Q: What does LDA give for a neutral Ir vacancy (site 3 of 3) in Sc2Ir3Sn2 in R3m (28-atom cell, from the pure elements) (remark: doubtful: it includes the strain energy of another functional's geometry)?
A: The formation energy is 1.22 eV.

Q: What does r²SCAN+D3(BJ) give for a 2D sheet of S3Sc2 in P-3m1, no. 164 (1 layer)?
A: The formation energy is -2.16 eV per atom.